Formula  Space group  System  Method  WF [eV]  experiment
Co  Im-3m  (211) surface  r²SCAN  4.39  Co (P63/mmc): work function = 4.97 eV (photoelectric)
Al1 Cu5 (10-10)  No. 189  -  r²SCAN  4.38  -
Fe1 Re2 Si1 (010)  No. 44  -  r²SCAN  5.02  -
B1 C2 Y2 (105)  No. 139  -  r²SCAN+rVV10  2.94  -
Al1 Fe8 (12-32)  No. 148  -  r²SCAN  3.78  -
Bi1 Sc3 Te2 (100)  No. 63  -  PBEsol  3.43  -
Ga1 Rh2 Ta1 (331)  No. 225  -  r²SCAN  4.83  -
Ir1 Mn1 O4 (100)  No. 65  -  r²SCAN  6.52  -
Al3 Ir1 Zr2 (11-20)  No. 166  -  r²SCAN  4.17  -
Ni3 Pt1 Si4 (012)  No. 11  spin polarization neglected  r²SCAN  4.85  -
Ni1 Rh2 Ti1 (110)  No. 123  -  r²SCAN  4.19  -
Ti2Ta4Nb5  P-1  (01-2) surface  r²SCAN  4.04  -
Lu3 Si4 (001)  No. 71  -  r²SCAN  2.79  -
Fe2 Pt1 (001)  No. 141  -  r²SCAN  4.61  -
La1 Pd1 Sb2 (102)  No. 129  -  r²SCAN+rVV10  3.97  -
Ti2NiSi2  C2/m  (31-1) surface, no spin  r²SCAN  4.39  -
Pt1 Ti1 Zn2 (211)  No. 225  -  r²SCAN  4.33  -
LaTh2As3  C2/m  (10-1) surface  r²SCAN+rVV10  2.94  -
Bi4 Na1 Tl1 (120)  No. 63  -  r²SCAN+rVV10  3.73  -
NbTe5  Cmcm  (010) surface  r²SCAN+D4  4.36  -
Cu1 In1 La1 (10-10)  No. 189  -  r²SCAN  2.77  -
V2WRe  Fm-3m  (111) surface  r²SCAN  3.98  -
Mo1 N1 Ta1 (001)  No. 129  -  r²SCAN+rVV10  2.76  -
CsCl-type ThBi (211)  -  -  r²SCAN+rVV10  3.70  -
Nb1 Sb1 Zr1 (001)  No. 139  -  r²SCAN  3.30  -
Ti3GeC2  P63/mmc  (10-10) surface  r²SCAN  3.99  -
L10 PtCd (100)  -  -  r²SCAN  4.22  -
Ce1 Ni2 Si2 (102)  No. 139  -  r²SCAN  4.11  -
Al4 W11 (1-12)  No. 2  -  r²SCAN  4.97  -
Gd1 Ni5 (30-31)  No. 191  -  r²SCAN  3.93  -
Ag2 Y1 Zn3 (11-21)  No. 191  -  r²SCAN  3.97  -
Co1 Mg4 Sc2 (001)  No. 139  -  r²SCAN  3.32  -